Task: estimate the HSE06 on r2SCAN geometries result for a Ga atom (bonded to 4 O; 3.57 Å from the defect) at an O vacancy holding one H (charge -1; as H on metal; the missing O was bonded to 3 Ga; nearest metals Ga at 1.5 Å, Ga at 1.7 Å, Ga at 2.1 Å, Zn at 3.6 Å and Ga at 3.6 Å) in amorphous Ga-Zn oxide (Ga:Zn = 2:1) (remark: such values missed their lab check; a learned potential made the glass; metals trap two of the electrons).
Answer: NQCC C_Q for Ga-71 -18.8 MHz